Calculated properties

[DFT-PBE] monoclinic NiFe3As8 (P2/m): mean distance from As to its 3 nearest neighbours = 2.381 Å
[DFT (r2SCAN)] Au2As3 (C2/m): mean distance from As to its 3 nearest neighbours = 2.451 Å
[DFT-PBEsol] monoclinic AsTaO4 (Pc): mean distance from As to its 3 nearest neighbours = 1.842 Å
[PBE+D3(BJ)] orthorhombic AsP (Cmc2_1): mean distance from As to its 3 nearest neighbours = 2.380 Å